Computed values

CuBi3O6 in P2/m
functional: HSE06
shortest distance between two atoms: 1.831 Å

PtPd$_8$As$_2$ in #12
functional: r²SCAN
shortest distance between two atoms: 2.403 Å

PbCdOCl$_2$ in #14
functional: HSE06
shortest distance between two atoms: 2.220 Å

Ti$_6$C$_3$N$_2$ in #12
functional: r²SCAN
shortest distance between two atoms: 2.027 Å

SiGe$_2$N$_4$ in #11
functional: r²SCAN
shortest distance between two atoms: 1.726 Å

ordered CdS$_{0.25}$Se$_{0.75}$ in #12
functional: r²SCAN
shortest distance between two atoms: 2.760 Å

Ga$_2$AlAsSe$_3$ in #8
functional: HSE06
shortest distance between two atoms: 2.309 Å

GeSiO4 in Pc
functional: r²SCAN
shortest distance between two atoms: 1.612 Å

Ta5Mo3 in C2/m
functional: r²SCAN
shortest distance between two atoms: 2.735 Å